Simulation summary

At the GGA-PBEsol level, substitutional niobium on the platinum site (NbPt) in N<sub>2</sub>Pt (Pa-3) (1-in-8 replacement) shows a computed gap between filled and empty levels of 0.059 eV.
According to HSE06, AlCo7Si8 (P1) (middle pair) has a computed gap between filled and empty levels of 0.000 eV.
According to DD-r2SCANH, substitutional palladium on the hafnium site (PdHf) in HfS<sub>3</sub> (P2<sub>1</sub>/m) (1-in-8 replacement) has a computed gap between filled and empty levels of 1.215 eV.
According to HSE06, substitutional niobium on the magnesium site (NbMg) in chalcopyrite As<sub>2</sub>GeMg (1-in-10 replacement) has a computed gap between filled and empty levels of 0.515 eV, a net spin moment of the cell of 1 μB and a largest spin moment on one atom of 0.645 μB.
According to HSE06, Ge substituting for Al (next to 3 P and 1 Sb) in Ga2Al2P3Sb (P3m1) (25% Ge) has a computed gap between filled and empty levels of 0.000 eV.
According to PBE0-1/3, substitutional indium on the lead site (InPb) in BrIPb (Pnma) (1-in-8 replacement) has a computed gap between filled and empty levels of 2.064 eV, a net spin moment of the cell of 1 μB and a largest spin moment on one atom of 0.336 μB.
At the HSE06 level, Ca2In4O7N (Cm) (close pair) shows a computed gap between filled and empty levels of 1.481 eV.
According to SOGGA, Sb substituting for S (site 2 of 3) in Bi3PS3 (P21/m) (1 in 12) has a computed gap between filled and empty levels of 0.000 eV.
According to GFN1-xTB (tight binding), a neutral missing silicon atom (VSi) (next to 3 Ge and 1 Si) in Ge<sub>8</sub>Si<sub>3</sub>Sn (Cm) (24 atoms per supercell) (remark: doubtful: a label or description may not fit the structure that was computed) has a computed gap between filled and empty levels of 0.000 eV.
According to HSE06, substitutional phosphorus on the tellurium site (PTe) (site 2 of 2) in Cd<sub>5</sub>SeTe<sub>4</sub> (I-4m2) (1-in-12 replacement) has a computed gap between filled and empty levels of 0.000 eV.
At the HSE06 level, substitutional nickel on the silver site (NiAg) in AgHgRbSe<sub>2</sub> (C2/m) (1-in-6 replacement) shows a computed gap between filled and empty levels of 0.723 eV, a net spin moment of the cell of 1 μB and a largest spin moment on one atom of 0.948 μB.
At the HSE06 level, Ga<sub>3</sub>In<sub>4</sub>Sb<sub>7</sub> (Cm) shows a computed gap between filled and empty levels of 0.172 eV.
According to GGA-PBEsol, a neutral missing mercury atom (VHg) (site 4 of 7) in Hg<sub>7</sub>Se<sub>3</sub>Te<sub>4</sub> (Cm) (42 atoms per supercell) has a computed gap between filled and empty levels of 0.000 eV.
According to LDA, a neutral missing tellurium atom (VTe) in AgInTe<sub>2</sub> (P-4m2) (32 atoms per supercell) has a computed gap between filled and empty levels of 0.147 eV.
At the GGA-PBEsol level, Hg2Zn5S6Te (R3m) shows a computed gap between filled and empty levels of 0.000 eV.
At the HSE06+D3(BJ) level, SbTe (P-3m1) shows a computed gap between filled and empty levels of 0.051 eV.
According to MS-B86bl, substitutional selenium on the arsenic site (SeAs) (site 2 of 3) in As<sub>7</sub>In<sub>8</sub>Sb (R3) (1-in-14 replacement) has a computed gap between filled and empty levels of 0.000 eV.
At the HSE06 level, S substituting for P (site 1 of 3) in Al2B6N5P3 (P3m1) (16.7% S) (remark: doubtful: the moment doesn't fit the electron count, so bands are partly filled on this k-mesh) shows a computed gap between filled and empty levels of 0.000 eV, a net spin moment of the cell of 0.625 μB and a largest spin moment on one atom of 0.058 μB.
According to DD-r2SCANH, Na substituting for Ba in Ba2GeO4 (I4/mmm) (1 in 10) has a computed gap between filled and empty levels of 0.000 eV, a net spin moment of the cell of 1 μB and a largest spin moment on one atom of 0.070 μB.
According to PBEsol+D3(BJ), GeOSr<sub>3</sub> (Imma) has a computed gap between filled and empty levels of 0.158 eV.
At the SCAN+rVV10 level, P replacing Bi in In₂AsBi (P4̄m2, no. 115) (on 1 of 8 sublattice sites) shows a computed gap between filled and empty levels of 0.000 eV.
At the PBEsol+D3(BJ) level, substitutional tin on the aluminum site (SnAl) (site 3 of 4) in Al<sub>2</sub>GaN<sub>2</sub>P (P1) (1-in-8 replacement) shows a computed gap between filled and empty levels of 0.000 eV.
At the vdW-DF-cx level, substitutional oxygen on the fluorine site (OF) (site 1 of 2) in trirutile F<sub>6</sub>Li<sub>2</sub>Ti (doped with 4.17% oxygen) shows a computed gap between filled and empty levels of 0.690 eV.
According to HSE06, substitutional antimony on the selenium site (SbSe) in InLiSe<sub>2</sub> (I4<sub>1</sub>/amd) (1-in-16 replacement) has a computed gap between filled and empty levels of 0.000 eV.